We ran r²SCAN on the (100) surface of tetragonal AlBAs2 in P-4m2 (5.5-Å-thick slab) and found that its surface formation energy is 1.0 J/m².